When TiTaSi4 in C2/m is calculated with PW91, the density of states within about 0.4 eV of the Fermi energy is 0.407 states/eV per atom.
When Sr2TiIrO6 in I4/m is calculated with PBE (remark: doubtful: the average over energy may be far from the value at the Fermi level itself, and can even change the other way), the density of states within about 0.4 eV of the Fermi energy is 0.357 states/eV per atom.
We ran LDA on Mo6Cu7 in R-3m ((0001) plane strained biaxially by +1%) and found that its density of states within about 0.4 eV of the Fermi energy is 0.798 states/eV per atom, its strain energy is 3.442 meV per atom and its average in-plane stress (σ_xx + σ_yy)/2 (tensile > 0) is 4.340 GPa.
When HfTa2C3 in Cmcm is calculated with PBEsol, the density of states within about 0.4 eV of the Fermi energy is 0.281 states/eV per atom and the ΔE vs. I4/mmm order is -7.733 meV per atom.
When Ag9InSbBi in P3m1 is calculated with AM05, the density of states within about 0.4 eV of the Fermi energy is 0.292 states/eV per atom.
When Sn6C5Ge in P3m1 is calculated with r2SCAN+rVV10, the density of states within about 0.4 eV of the Fermi energy is 0.117 states/eV per atom.
When Ta3NbS7Se in P3m1 (-3% biaxial strain in the (0001) plane) is calculated with LDA (remark: doubtful), the density of states within about 0.4 eV of the Fermi energy is 0.639 states/eV per atom.
We ran WC+SOC on bct Sn in I4/mmm and found that its density of states within about 0.4 eV of the Fermi energy is 0.546 states/eV per atom.
When ordered Mo0.375W0.625N in C2/m (-1.2% axial strain in the [001] direction) is calculated with PBE, the density of states within about 0.4 eV of the Fermi energy is 0.418 states/eV per atom, the strain energy is 3.210 meV per atom and the uniaxial tensile stress (negative in compression) is -7.911 GPa.
We ran LDA on CoNi3Si8 in Pm-3m (+6.75% shear strain between [001] and [110]) (remark: doubtful) and found that its density of states within about 0.4 eV of the Fermi energy is 0.216 states/eV per atom.
We ran PBEsol on ordered PtIn1.5Al0.5 in Cmmm ((001) in-plane biaxial strain of -4.5%, no out-of-plane cell relaxation) and found that its density of states within about 0.4 eV of the Fermi energy is 0.355 states/eV per atom and its average in-plane stress (σ_xx + σ_yy)/2 (tensile > 0) is -14.64 GPa.
When ordered Zr0.5Ti1.5NbN3 in P4/mmm (+4.5% axial strain in the [100] direction) is calculated with AM05, the density of states within about 0.4 eV of the Fermi energy is 0.465 states/eV per atom.
When HfNb2N3 in P4/mmm is calculated with revPBE, the density of states within about 0.4 eV of the Fermi energy is 0.450 states/eV per atom.
When Ag5LiF6 in P-3m1 ((0001) plane strained biaxially by -3%) is calculated with PBE+D4, the density of states within about 0.4 eV of the Fermi energy is 0.068 states/eV per atom.
We ran PBEsol on HfVO4 in P-421m ((001) plane strained biaxially by -1%) and found that its density of states within about 0.4 eV of the Fermi energy is 0.352 states/eV per atom, its spin polarisation near the Fermi level is 95.84 %, its largest atomic spin magnetic moment is 0.985 μ_B, its strain energy is 2.905 meV per atom and its average in-plane stress (σ_xx + σ_yy)/2 (tensile > 0) is -4.005 GPa.
We ran PBE on Zr6CN5 in C2/m (+1.5% biaxial strain in the (010) plane, other dimensions held) and found that its density of states within about 0.4 eV of the Fermi energy is 0.309 states/eV per atom, its strain energy is 10.01 meV per atom and its average in-plane stress (σ_xx + σ_yy)/2 (tensile > 0) is 8.509 GPa.
We ran WC on NbNi9Ga2 in P4/mmm (+2% biaxial strain in the (001) plane, other dimensions held) (remark: doubtful: the average over energy may be far from the value at the Fermi level itself, and can even change the other way) and found that its density of states within about 0.4 eV of the Fermi energy is 0.570 states/eV per atom.
When K3NaCrCl6 in R-3m (P = 8 GPa) is calculated with r2SCAN, the density of states within about 0.4 eV of the Fermi energy is 0.208 states/eV per atom, the spin polarisation near the Fermi level is 100 % and the largest atomic spin magnetic moment is 3.746 μ_B.
We ran PBEsol on MgIr6Ga6 in P6/mmm and found that its density of states within about 0.4 eV of the Fermi energy is 0.629 states/eV per atom.
We ran PBEsol on HfZr5C3N3 in Cm and found that its density of states within about 0.4 eV of the Fermi energy is 0.239 states/eV per atom.
When NbSiC2 in P3m1 (ε = +2% along [11-20], all other strain components zero) is calculated with PBEsol, the density of states within about 0.4 eV of the Fermi energy is 0.243 states/eV per atom, the strain energy is 4.689 meV per atom and the uniaxial tensile stress (negative in compression) is 6.584 GPa.
When PdFe2 in C2/m is calculated with revTPSS (remark: not the ground state), the density of states within about 0.4 eV of the Fermi energy is 1.008 states/eV per atom and the largest atomic spin magnetic moment is 2.377 μ_B.
We ran PBE on Hf2ZrC3 in Cmcm ((001) plane strained biaxially by -1.6%) and found that its density of states within about 0.4 eV of the Fermi energy is 0.139 states/eV per atom, its strain energy is 12.52 meV per atom and its average in-plane stress (σ_xx + σ_yy)/2 (tensile > 0) is -9.905 GPa.
We ran WC on CsGa7 in R-3m (ε = +2% along [0001], all other strain components zero) and found that its density of states within about 0.4 eV of the Fermi energy is 0.209 states/eV per atom.
When CuSiN2 in Pna21 (P = 2.5 GPa) is calculated with PBE, the density of states within about 0.4 eV of the Fermi energy is 0.616 states/eV per atom, the spin polarisation near the Fermi level is -30.65 % and the largest atomic spin magnetic moment is 0.419 μ_B.
When Ga2NP in Cm (+2% axial strain in the [100] direction) is calculated with PBEsol, the density of states within about 0.4 eV of the Fermi energy is 0.026 states/eV per atom, the strain energy is 3.201 meV per atom and the uniaxial tensile stress (negative in compression) is 3.417 GPa.
When PbRu3O8 in Cmmm ((001) plane strained biaxially by -1.5%) is calculated with LDA, the density of states within about 0.4 eV of the Fermi energy is 0.545 states/eV per atom, the strain energy is 5.141 meV per atom and the average in-plane stress (σ_xx + σ_yy)/2 (tensile > 0) is -4.576 GPa.
We ran PBE on antiperovskite Fe3GaN in Pm-3m (spins ferromagnetic) (remark: doubtful: the average over energy may be far from the value at the Fermi level itself, and can even change the other way) and found that its density of states within about 0.4 eV of the Fermi energy is 0.870 states/eV per atom.
When Mn3SnP in R-3m is calculated with PBE, the density of states within about 0.4 eV of the Fermi energy is 0.583 states/eV per atom and the largest atomic spin magnetic moment is 2.667 μ_B.
We ran r2SCAN on Ta4WZr2C7 in Cm (using the Ta4WTi2C7 cell parameters) and found that its density of states within about 0.4 eV of the Fermi energy is 0.258 states/eV per atom.
We ran PBE on In2Al4N5P in P3m1 ((0001) in-plane biaxial strain of +1%, no out-of-plane cell relaxation) and found that its density of states within about 0.4 eV of the Fermi energy is 0.042 states/eV per atom.
When Si6C5Ge in P3m1 is calculated with r2SCAN (remark: doubtful), the density of states within about 0.4 eV of the Fermi energy is 0.135 states/eV per atom.